Simulation summary

m-HfO2, Li–Mg defect pair (Li_i–Mg_Hf), charge 0, spin 1/2, about C1 symmetry, nucleus: O with 1 Li at 2.18 Å, 2 Hf at 2.18 to 2.25 Å and 1 Mg at 2.26 Å, with the most spin
functional: r2SCAN on HSE06 geometries
remark: this charge is never the stable one; in a test radical the isotropic part was over 25% off the all-electron value
¹⁷O hyperfine coupling (A_xx + A_yy + A_zz)/3: -83.4 MHz
anisotropic part b of the ¹⁷O hyperfine interaction (A∥ = a_iso + 2b): -107 MHz

m-ZrO2, Mg–Cl defect pair (Mg_Zr–Cl_O), charge -2, spin 1/2, on the O site with 3 Zr at a mean 2.09 Å, about C1 symmetry, nucleus: O with 4 Zr at 2.12 to 2.29 Å, 2.12 Å from the atom with the most spin
functional: DD-PBE0 on HSE06 geometries
¹⁷O hyperfine coupling (A_xx + A_yy + A_zz)/3: 1.23 MHz
anisotropic part b of the ¹⁷O hyperfine interaction (A∥ = a_iso + 2b): -6.50 MHz
¹⁷O NQCC: -0.36 MHz
net unpaired spin inside the atomic Voronoi polyhedron: 0.072 electrons

hexagonal La2O3 (space group P-3m1), interstitial O next to interstitial O, charge -1, spin 1/2, about C1 symmetry, nucleus: O with 4 La at 2.34 to 2.41 Å and 2 O at 2.41 to 2.56 Å, 2.41 Å from the atom with the most spin
functional: PBEsol on HSE06 geometries
remark: this charge is never the stable one
¹⁷O hyperfine coupling (A_xx + A_yy + A_zz)/3: -18.0 MHz
anisotropic part b of the ¹⁷O hyperfine interaction (A∥ = a_iso + 2b): -25.8 MHz
¹⁷O NQCC: -1.68 MHz
net unpaired spin inside the atomic Voronoi polyhedron: 0.164 electrons

theta-Al2O3, F–F defect pair (F_O–F_O), charge +1, spin 1/2, on the O site with 3 Al at a mean 1.83 Å and the O site with 3 Al at a mean 1.79 Å, about C1 symmetry, nucleus: O with 3 Al at 1.75 to 1.86 Å, 3.39 Å from the atom with the most spin
functional: r2SCAN on HSE06 geometries
remark: this charge is never the stable one; in a test radical the isotropic part was over 25% off the all-electron value
¹⁷O hyperfine coupling (A_xx + A_yy + A_zz)/3: -70.7 MHz
anisotropic part b of the ¹⁷O hyperfine interaction (A∥ = a_iso + 2b): -7.00 MHz

HfZrO4 (space group Pc), Rh on Hf's site, polar orthorhombic phase, Hf and Zr in alternate (001) planes, charge +1, spin 1, about C1 symmetry, nucleus: O with 1 Rh at 1.95 Å, 1 Hf at 2.07 Å and 1 Zr at 2.22 Å, 1.95 Å from the atom with the most spin
functional: r2SCAN on HSE06 geometries
remark: in a test radical the isotropic part was over 25% off the all-electron value
¹⁷O hyperfine coupling (A_xx + A_yy + A_zz)/3: -6.39 MHz
anisotropic part b of the ¹⁷O hyperfine interaction (A∥ = a_iso + 2b): -6.47 MHz

monoclinic Ga2O3, vacancy–In defect pair (V_O–In_Ga), charge +1, spin 1/2, on the Ga site with 4 O at a mean 1.84 Å and the O site with 3 Ga at a mean 1.91 Å, about Cs symmetry, nucleus: O with 2 Ga at 1.82 to 1.92 Å and 1 In at 2.05 Å, 2.05 Å from the atom with the most spin, mean of 2 alike
functional: r2SCAN on HSE06 geometries
remark: this charge is never the stable one; in a test radical the isotropic part was over 25% off the all-electron value
¹⁷O hyperfine coupling (A_xx + A_yy + A_zz)/3: -31.5 MHz
anisotropic part b of the ¹⁷O hyperfine interaction (A∥ = a_iso + 2b): -10.5 MHz

alpha-quartz SiO2 (space group P3221), As on Si's site next to S on O's site, charge 0, spin 1/2, about C1 symmetry, nucleus: O with 1 Si at 1.63 Å and 1 As at 1.75 Å, 3.2 Å from the atom with the most spin
functional: HSE06
¹⁷O hyperfine coupling (A_xx + A_yy + A_zz)/3: -24.6 MHz
anisotropic part b of the ¹⁷O hyperfine interaction (A∥ = a_iso + 2b): -5.05 MHz
¹⁷O NQCC: -7.53 MHz
asymmetry parameter of the electric-field-gradient (EFG) tensor: 0.28
net unpaired spin inside the atomic Voronoi polyhedron: 0.025 electrons
net s-electron spin within the atom's projector augmented-wave sphere: 0.003 electrons

rocksalt MgO, vacancy–Na defect pair (V_Mg–Na_Mg), charge 0, spin 3/2, about Cs symmetry, nucleus: O with 5 Mg at 2.13 to 2.22 Å, 2.9 Å from the atom with the most spin
functional: DD-PBE0 on HSE06 geometries
¹⁷O hyperfine coupling (A_xx + A_yy + A_zz)/3: -17.1 MHz
anisotropic part b of the ¹⁷O hyperfine interaction (A∥ = a_iso + 2b): -41.1 MHz
¹⁷O NQCC: -15.7 MHz
net unpaired spin inside the atomic Voronoi polyhedron: 0.836 electrons